Simulation summary

Crystal, Symmetry, Theory, E_form [eV atom⁻¹]
orthorhombic PbCuO2Cl, Cmcm, r²SCAN+U, -1.0